Simulation summary

bare Si(001)-2×1, band of the Si-Si stretch of SiH2 bonded to C and Si (mixed with the motion of the slab's own bonds; one mode per cell) at the reacting site after the step SiH3CH3(g) → SiH2CH3* + H* (at the two atoms of one dimer (bare Si and bare Si)), cell area 2.4 nm² by GGA-PBEsol (remark: not checked against measurements; the product may have lower forms; rough, from few k-points) -> integrated IR absorption intensity per cell, summed over both in-plane polarisations 0.1 km/mol
diamond(111), with one H on each top C atom, band of the symmetric Mo-O stretch of O bonded to Mo (one mode per cell) at the reacting site after the step C-H* + MoO2Cl2 → C-MoO2Cl* + HCl, 0.9 nm² cell by GGA-PBEsol (remark: not checked against measurements; the product may have lower forms; rough, from few k-points) -> integrated IR absorption intensity per cell, summed over both in-plane polarisations 85 km/mol